Calculated properties

Crystal  Space group  Functional  Elastic constant (C45) [GPa]  Elastic constant (C46) [GPa]  Elastic constant (C56) [GPa]
Ag2CdZn3Ga2S8  P1  r2SCAN  -0.1  0.1  0.0